DFT results

Ca2Tl2S2BrCl [Pm] by HSE06 (remark: doubtful: it includes the strain energy of another functional's geometry) -> excess enthalpy over a mechanical mixture of R3m CaTlSCl and R3m CaTlSBr 0.111 meV per atom